Computed values

| crystal | symmetry | theory | total energy minus that of the Pm configuration in which 62% of pairs are unlike [meV/atom] |
|---|---|---|---|
| InGaAl2P4 | Cm | GFN1-xTB (tight binding) | -0.992 |